DFT results

Q: What does DD-PBE0 on HSE06 geometries give for a complex of carbon at the nitrogen position and germanium at the aluminum position in wurtzite AlN (charge -1, spin 1/2, about Cs symmetry, nucleus: Al with 4 N at 1.86 to 1.92 Å, 3.15 Å from the atom with the most spin) (remark: this charge is never the stable one; the isotropic part lacks core polarization)?
A: The isotropic component of the aluminum-27 hyperfine interaction is 14.8 MHz and the b(²⁷Al) = (A_∥ − A_iso)/2 is 1.71 MHz.